{"formula": "MgZn3Se4", "sg": "P-43m", "case": "interstitial Pd, an ordered alloy", "xc": "HSE06", "dNN(Pd–Zn) at q = +2 [angstrom]": 2.71, "dNN(Pd–Zn) at q = +1 [angstrom]": 2.65, "dNN(Pd–Se) at q = 0 [angstrom]": 2.64}